With PBEsol (partly with r2SCAN force constants) + T-matrix, we obtain for O replacing C in 3C-SiC (No. 216) (q = +1, 1 unpaired spin) (remark: not checked against measurements; the defect's scattering is probably a little low; a weak resonance can come from the cell's size; leaves out scattering by the defect's spin or reorientation) a resonant phonon-scattering frequency of 5.5 THz.
Calculations on Cl replacing N in wurtzite AlN (No. 186) (net charge +2 e) with r2SCAN + T-matrix (remark: not checked against measurements; the defect's scattering is probably a little low; a weak resonance can come from the cell's size) yield a resonant phonon-scattering frequency of 5.0 THz.